First-principles data

Calculations on CuAl2O3(OH) (P21/c) with HSE yield a computed Eg of 4.06 eV.
With G0W0 with spin-orbit coupling, we obtain for Mg6O8Sn (Fm-3m) a computed Eg of 6.84 eV.
Calculations on AlMoO12P3 (P21/c) with HSE yield a computed Eg of 2.82 eV.
With r²SCAN, we obtain for C4Cl3Hf6Pt (C2/m) a computed Eg of 0.00 eV.